{"compound": "Au_4 on clean Si(100)-p(2×2) with buckled dimers", "system": "most stable configuration found, no reaction with the surface", "method": "PBEsol", "remark": "the same calculation in r2SCAN+rVV10 missed its lab check; rests on an intact structure that is metastable against reacting with the surface", "energy per atom relative to the bulk metal [eV]": 0.04, "binding energy per atom against free atoms (positive if bound) [eV]": 3.69, "energy to split into adsorbed clusters of 2 and 2 atoms [eV]": 0.17}